Simulation summary

formula & case & theory & nearest-neighbour Ti–Ru spacing (minimum) [Å] & net atomic charge of the Ti solute from Bader analysis [e] & Δδ_n (normal expansion, relative to clean GB) [Å] \\
\hline
Ti at the (11-23)[1-100] symmetric tilt grain boundary in hcp Ru & substituting for Ru, 1.21 solute atoms per nm² & DFT-r2SCAN & 2.66 & 1.47 & 0.01 \\